DFT results

Task: estimate the r2SCAN+rVV10 result for La2CoBe3 (Pmm2, orthorhombic) (remark: the magnetic order is undecided).
Answer: max. atomic moment 0.82 μ_B, volume magnetization μ0M 0.00 T, abs(P(EF)) 0.0 % and energy change from FM to the most stable non-FM ordering -1.2 meV per magnetic atom

Task: estimate the anisotropic Eliashberg theory in r2SCAN result for δ-AuSn.
Answer: Tc (anisotropic Eliashberg, r2SCAN) 0.8 K
In the lab, AuSn (P63/mmc) shows a superconducting temperature of 1.25 K (B8_1).

Task: estimate the r2SCAN result for TaSe2 (Fd-3m, cubic).
Answer: density 8.38 g/cm^3, E_compound − E_competing phases 81 meV atom⁻¹, energy of cohesion 5.20 eV/atom and electronic density of states at the Fermi level N(EF) 0.46 per eV per atom
In the lab, TaSe2 (α) shows a density of 8.6 g/cm³.

Task: estimate the r2SCAN result for La3Ni4As4O2 (I4/mmm, tetragonal).
Answer: V/N 17.4 A^3/atom

Q: What does an independent-particle absorption spectrum (r2SCAN+rVV10, shifted to HSE06's gap) give for K2S (Pnma, orthorhombic)?
A: The optical anisotropy Δn (589 nm) is 0.020, the real refractive index (589 nm) is 1.90 and the calculated energy of the absorption threshold above the fundamental gap is 0.10 eV.

Task: estimate the r2SCAN result for BaPd2Cd2 (I4/mmm, tetragonal).
Answer: density 7.94 g/cm^3, energy of cohesion 2.98 eV/atom and electronic density of states at the Fermi level N(EF) 0.34 per eV per atom

Task: estimate the optB88-vdW result for KRhGe (P4/nmm).
Answer: density 5.00 g/cm^3 and electronic density of states at the Fermi level N(EF) 0.14 per eV per atom

Task: estimate the r2SCAN result for YRh2B6 (Immm).
Answer: density 6.62 g/cm^3, E_compound − E_competing phases 139 meV atom⁻¹, energy of cohesion 6.22 eV/atom and electronic density of states at the Fermi level N(EF) 0.21 per eV per atom

Q: What does r2SCAN give for Sr2Pd6B (Fm-3m, cubic)?
A: The density is 8.92 g/cm^3, the E_compound − E_competing phases is 19 meV atom⁻¹, the energy of cohesion is 4.39 eV/atom and the electronic density of states at the Fermi level N(EF) is 0.18 per eV per atom.

Task: estimate the r2SCAN result for TlInSe2 (R-3m, rhombohedral).
Answer: net spin moment 0.00 Bohr magnetons per atom

Q: What does r2SCAN+rVV10 give for Na4MgBi2 (R3m, rhombohedral)?
A: The heat of formation is -0.46 eV/atom.

Q: What does HSE06 give for RhAsTe (P213, cubic)?
A: The calculated Eg is 1.03 eV.

Task: estimate the r2SCAN+rVV10 result for K2NiF4-type Rb2ZnF4.
Answer: net spin moment 0.00 Bohr magnetons per atom

Q: What does r2SCAN give for HfSiTe (P4/nmm, tetragonal)?
A: The lowest antisite pair formation energy is 3.13 eV.

Task: estimate the HSE06 result for K4HgP2 (R-3m, rhombohedral).
Answer: calculated min. direct gap 1.77 eV

Q: What does anisotropic Eliashberg theory in r2SCAN give for CuZnSb (F-43m, cubic)?
A: The Tc (anisotropic Eliashberg, r2SCAN) is 0.3 K.